Calculated properties

Ti₂Sn(101̄1) surface [P6̄2m] was studied in r²SCAN (remark: perhaps lowered by a distortion), where its γ_surf equals 1.31 J m-2.
TiVO₃(112̄0) surface [R3c] was studied in RPBE, where its hydrogen adsorption energy calculated with the RPBE functional equals -0.43 eV, its nitrogen adsorption energy calculated with the RPBE functional equals -0.67 eV and its ΔE_H* − ΔE_N* (RPBE) equals 0.24 eV.
A neutral O vacancy defect (v_O) in Mn₂GeO₄ [Pnma] (O-rich regime) was studied in r²SCAN, where its defect formation enthalpy ΔH_f equals 3.60 eV.
Within r²SCAN, MnNi₄Ga₃ [P4/mmm] is found to have a K_0 of 169 GPa.